Calculated properties

## amorphous 4:1:1 indium-gallium-zinc oxide, In atom (bonded to 5 O; to 6 O without the defect; 2.67 Å from the defect) at interstitial H (charge -1; as a hydroxyl; nearest metals In at 2.6 Å, In at 2.7 Å, In at 2.7 Å, In at 2.7 Å and In at 2.7 Å)
LAK on r2SCAN geometries results
remark: such values missed their lab check, which had only other elements; a learned potential made the glass; the structure isn't a minimum in HSE06; it may ionize in a larger cell; metals trap two of the electrons, and in HSE06 such forms are almost never as stable as charge +1
quadrupole coupling C_Q of ¹¹⁵In: 142 MHz

## a single Ta adatom on Cu(100) under 3% of biaxial compression
r2SCAN+rVV10 results
remark: functionals disagree on its spin
energy change on exchange with a surface atom: -1.476 eV

## non-crystalline HfO2 with 6.7 F atoms per square nanometre, ligand transfer F* + BBr3 → Br* + BFBr2, which hands Br to a top Hf atom (originally bonded to 5 F and 1 O), in-plane supercell area: 1.19 nm2
ωB97M-V//r2SCAN+rVV10 results
remark: r2SCAN+rVV10 missed its lab check on barriers; no saddle was found; one patch of a glass that a learned potential made; the surface is metastable, as it has a lower form
activation barrier (from the adsorbed state): 0.99 eV

## diamond-cubic germanium, complex of Bi on a lattice site and C on a lattice site (Bi_{Ge}–C_{Ge}), at the measured lattice, charge 0, spin 1/2, about C3v symmetry, nucleus: Ge with 4 Ge at 2.43 to 2.45 Å, 6.61 Å from the atom with the most spin, mean of 3 alike
HSE06 hybrid DFT results
remark: the isotropic part lacks core polarization
isotropic ⁷³Ge hyperfine coupling a: -6.39 MHz
axial ⁷³Ge hyperfine coupling b (A∥ = a + 2b): -0.63 MHz

## SiH2Cl2 adsorbed on bare β-Si3N4(10-10), coverage 0.76 per nm², reacted: split into SiH2Cl (on N) and Cl (on Si), 1 Si-Cl bond opened
HSE06-D3//r2SCAN+rVV10 results
remark: not checked against measurements; other products may be lower
reactive adsorption energy from the gas (negative if exothermic): -4.38 eV

## bare anatase TiO2(101), etch step NF3(g) → F (on 1 Ti) + F (on 2 Ti) + NF (on 1 O), which frees NOF, with the surface's Ti-O and Ti-O parted (NF3 breaking its N-F bond), in-plane supercell area: 1.16 nm2
r2SCAN+rVV10 results
remark: not checked against measurements
activation barrier (from the adsorbed state): 0.62 eV
transition-state energy (relative to the separated reactants): 0.18 eV
reverse barrier: 4.07 eV
overall barrier (largest rise from any state to a later one): 0.62 eV

## amorphous HfOF2, ligand transfer F* + HCl → Cl* + HF, which hands Cl to a top Hf atom (originally bonded to 6 F), in-plane supercell area: 1.39 nm2
r2SCAN+rVV10 results
remark: one site of one small amorphous model
length of the new Cl-Hf bond in the product: 2.30 Å

## amorphous 1:3:6 indium-gallium-zinc oxide, Zn atom (bonded to 5 O at 1.94 to 2.22 Å), sample 7, generated by quenching, no defect introduced
LAK on r2SCAN geometries results
remark: such values missed their lab check; a learned potential made the glass
quadrupole coupling C_Q of ⁶⁷Zn: -16.7 MHz

## one Se atom on free-standing graphene with a single C vacancy whose 3 rim atoms are replaced by N
rev-vdW-DF2 on r2SCAN+rVV10 geometries results
remark: r2SCAN+rVV10 missed the one such barrier measured; bonds of the sheet break open; the atom probably desorbs more easily than it passes; partly strain, at r2SCAN+rVV10's lattice constant
barrier to pass through the sheet from where it lands: 3.56 eV

## clean GaAs(110), C atom (in C2H5; bonded to 2 H and C, and to Ga of the surface) of reacted GaEt3 (split into C4H10Ga (on As) and C2H5 (on Ga)), adsorbed at a surface density of 0.74 × 10¹⁴ per cm²
PBEsol ΔSCF on r2SCAN+rVV10 geometries results
remark: not checked against measurements; other products may be lower
core-level C 1s binding-energy shift (relative to C bonded to 2 H, C and Ga in gaseous GaEt3): -1.40 eV

## tetragonal titanium trialuminide (Al3Ti) (I4/mmm, #139), unsupported 1.37-nm-thick nanosheet with (112) faces, made, D0₂₂ structure, 6 atomic layers, 300 K, current along [1-10]
PBEsol on rescaled r2SCAN geometries results
remark: not checked against measurements; functionals differ widely on its moments
ballistic conductance per width (Fermi level shifted by -0.2 eV): 6.98 G₀/nm
ballistic conductance per width (Fermi level shifted by -0.1 eV): 6.37 G₀/nm
ballistic conductance per width (Fermi level shifted by +0.1 eV): 6.27 G₀/nm
ballistic conductance per width (Fermi level shifted by +0.2 eV): 5.14 G₀/nm

## amorphous indium zinc oxide with an atomic In:Zn ratio of 5:1, O atom (bonded to 4 In at 2.07 to 2.26 Å), sample 3, generated by quenching, no defect introduced
LAK on r2SCAN geometries results
remark: such values missed their lab check; a learned potential made the glass
quadrupole coupling C_Q of ¹⁷O: -1.71 MHz

## Cr-doped Σ19 (116)[1-10] symmetric tilt grain boundary in bcc Mo, areal solute density 1/0.61 nm⁻²
RPBE results
remark: only its sign in r2SCAN was checked against measurements
Rice-Wang change in the work of separation per solute atom (negative if embrittling) (solute at its most stable site on either fracture surface): 0.37 eV

## OH-terminated α-cristobalite SiO2(101) with 4.9 single Si-OH groups per nm², band of the O-H stretch of hydrogen-bonded OH2 bonded to La (one mode per cell) at the reacting site after the step La-O-H* + Hf(NMe2)4 → La-O-Hf(NMe2)3* + HNMe2 (earlier: LaCp3 binds at O-H and loses Cp as CpH, then H2O replaces the grafted group's Cp with OH, releasing CpH (twice)), slab model with a cell area of 1.6 nm²
r2SCAN+rVV10 results
remark: such values missed their lab check in r2SCAN+rVV10; other bonds also changed, which the equation doesn't show; the product may have lower forms
harmonic wavenumber: 3189 cm-1
harmonic wavenumber with D in place of H: 2320 cm-1

## Ni growth on Ni(111) by thermal ALD with Ni(tmeda)Cl2 and Si2H6 pulses, in that order, doses: 10 Pa for 2 s then 100 Pa for 10 s, with 5 s purges, tmeda: tetramethylethylenediamine
a mean-field microkinetic model on r2SCAN+rVV10//rev-vdW-DF2 (worse than guessing on published processes) results
remark: this model missed its lab check; the model has no sink for the precursor's carbon, so any that stays limits growth; some by-products' volatility is assumed; the precursor may be bound too weakly, as this method favours another spin; no growth of Ni, with solid Si3N4 favoured; that may be false, as this functional puts deposition too far uphill
net Ni growth per cycle (100 °C): 0.00 atoms/nm²

## tetragonal molybdenum disilicide (MoSi2) (I4/mmm, #139), Zr on the Si site (Zr_{Si}), chemical-potential range limited by precipitation of the pure elements or by vacancies forming spontaneously, without other compounds as competing phases
PBEsol on r2SCAN geometries results
remark: not checked against measurements; may not be converged with the cell's size
solution energy (Mo-rich, Zr from bulk Zr): 1.30 eV
solution energy (Si-rich, Zr from bulk Zr): 2.20 eV

## CuAu-I ordered InGaAs2, Nb on the Ga site (Nb_{Ga}), atomically ordered alloy, global-minimum geometry for each charge state q
r2SCAN meta-GGA results
remark: not checked against measurements
lowest principal value of the elastic dipole (positive if it expands the crystal) (charge 0): 2.5 eV
middle principal value of the elastic dipole (positive if it expands the crystal) (charge 0): 3.5 eV
highest principal value of the elastic dipole (positive if it expands the crystal) (charge 0): 3.5 eV

## overall reaction RuCl4(g) + (7/6) Al(CH3)3(g) = RuAl(s) + (1/6) AlCl3(g) + (7/2) CH3Cl(g)
CCSD(T) with measured sublimation enthalpies and rev-vdW-DF2's formation energy of the solid results
reaction enthalpy at 298 K: -3.65 eV

## aqueous [Ce(C4H2O4)(H2O)8]⁺, capped square antiprismatic, doublet, ligand bound by 1 carboxyl O; ligand, in any protonation state: maleate
ωB97M-V/SMD//B3LYP-D4 with no outer waters results
HOMO energy: -8.933 eV
LUMO energy (may be a diffuse state): 0.314 eV
continuum solvation energy: -625.3 kJ/mol
dipole moment (about the center of mass): 33.77 D

## aqueous reaction H3PO4 + Al(NH2)2(NH3)(NHAl(NH2)2(NH3)) → P(O)(OH)2(OAl(NH2)2(NH3)) + Al(NH2)3(NH3), undissociated solutes at 1 mol L⁻¹ in pure water, no explicit solvent molecules
LC-ωPBE-D3(BJ)/SMD//B3LYP-D4 results
remark: checked against only a few measurements
Gibbs energy of reaction at 25 °C: -161.6 kJ/mol

## extra Y atom in FSG dielectric (SiOF) (7% F), in charge state +1, mean value across supercells
r2SCAN meta-GGA results
remark: the glass is a bond-switching model
Bader charge of Y (at the start of migration): 2.26 e
net spin moment (at the start of migration): 0.0 μB
distance from Y to its nearest atom (at the start of migration): 1.99 Å
strain energy of the glass (at the start of migration): 9.31 eV

## AlH3(N(CH3)3) adsorbed on Al-terminated Al3Ta(110) precovered with 17.2 Al per nm², periodic surface cell of 1.4 square nanometres
rev-vdW-DF2 results
remark: this method missed its lab check on clean surfaces
adsorption energy (negative if bound): -0.79 eV
change in adsorption energy from the clean surface (positive if weaker): 0.81 eV

## tetragonal MgZnSe2 (P-4m2, #115), N on the Se site (N_{Se}), alloy with an ordered atomic arrangement
r2SCAN+rVV10 results
Bader charge of the N atom (defect charge -1): -1.89 e

## amorphous Ga-Zn oxide (Ga:Zn = 1:2), Ga atom (bonded to 4 O; 3.74 Å from the defect) at an O vacancy (charge 0; the missing O was bonded to 1 Ga and 3 Zn; nearest metals Ga at 1.4 Å, Zn at 2.0 Å, Zn at 2.4 Å, Zn at 2.5 Å and Ga at 3.4 Å)
HSE06 on r2SCAN geometries results
remark: such values missed their lab check; a learned potential made the glass; includes a lasting rearrangement of the glass
quadrupole coupling C_Q of ⁷¹Ga: 16.5 MHz

## amorphous 5:1:6 indium-gallium-zinc oxide, O atom (bonded to 2 In and 2 Zn; 3.17 Å from the defect) at an O vacancy (charge 0; the missing O was bonded to 3 In and 1 Zn; nearest metals Zn at 1.6 Å, In at 2.1 Å, In at 2.3 Å, In at 2.8 Å and In at 2.9 Å)
r2SCAN meta-GGA results
remark: such values missed their lab check; a learned potential made the glass
quadrupole coupling C_Q of ¹⁷O: 2.14 MHz
field-gradient asymmetry η: 0.57

## the reaction MoF4* → MoF3* + F* on Si-terminated Mo3Si(110) precovered with 17.7 Si per nm², 1.35 nm² cell
RPBE//rev-vdW-DF2 results
remark: this method puts whole depositions too far uphill; the surface itself rearranges; an adsorbed state may be short-lived; the search may have missed a lower arrangement of the layer
reaction energy (each species adsorbed separately): -1.50 eV

## Cu monomer at an A step (square microfacet) on Mg(0001)
RPBE results
remark: the adatom is metastable, as it's lower once it enters or rearranges the surface
energy at the step's foot relative to the terrace: -0.697 eV

## Mn_Pt in free-standing monolayer 1T-PtSe2
dielectric-dependent range-separated hybrid r2SCAN results
remark: such values missed their lab check
transition level above valence band (0/-1): 1.87 eV
transition level below conduction band (0/-1): 0.61 eV
transition level relative to the vacuum level (0/-1): -4.57 eV
transition level above valence band (-1/-2): 2.76 eV
transition level below conduction band (-1/-2): -0.29 eV
transition level relative to the vacuum level (-1/-2): -3.68 eV

## hexagonal molybdenum phosphide (MoP) (P-6m2, #187), unsupported 3.02-nm-thick nanosheet with (0001) faces, made, 19 atomic layers, Mo-terminated on both sides, ordered N adlayer of 5.5 atoms/nm² on the top surface, T = 300 K, transport along [11-20]
PBEsol on rescaled r2SCAN geometries results
remark: not checked against measurements
ballistic conductance per width: 20.4 G₀/nm
ballistic conductance per cross-sectional area: 0.526 ×10¹⁵ S/m²
ratio to the bulk's ballistic conductance per area: 0.838
ratio to the bulk's conductivity (at the same constant relaxation time): 0.548
ratio to the clean film's ballistic conductance (along the same crystal direction): 0.847

## amorphous indium gallium oxide with an atomic In:Ga ratio of 1:2, In atom (bonded to 6 O; to 7 O without the defect; 2.28 Å from the defect) at an O vacancy (charge +2; the missing O was bonded to 3 In and 1 Ga; nearest metals Ga at 2.3 Å, In at 2.3 Å, In at 2.4 Å, In at 2.7 Å and Ga at 2.9 Å)
LAK on r2SCAN geometries results
remark: such values missed their lab check, which had only other elements; a learned potential made the glass
quadrupole coupling C_Q of ¹¹⁵In: 111 MHz

## regular C-C bond with an added S atom near the SiO2/polar-face 4H-SiC interface (model 4), depth 1.1 Å in the 4H-SiC, SiO2 on Si-face (0001), interface 1
HSE06 hybrid DFT results
remark: one site in one model; the defect moves or rebonds away from this site; this method missed its lab check
transition level above valence band of 4H-SiC (+2/0): 0.18 eV

## rutile stannic oxide (P42/mnm, #136), Mg on the Sn site (Mg_{Sn}), net magnetization 3 μB (q = +1), 2 μB (q = 0)
DD-r2SCAN results
remark: the same atoms are lower as another defect; the spin is unsure; such values missed their lab check
vertical emission energy if radiative (electron capture at charge +1): 1.65 eV
vertical photoionization energy (hole release from charge +1): 2.34 eV